Mg₂Zr₅O₁₂ (P1̄)
functional: r²SCAN, at 0 K, by one route
Psp: 0 μC/cm²

Y2Bi2O7 (P21)
functional: r²SCAN, at 0 K, by one route
Psp: 21.4 μC/cm²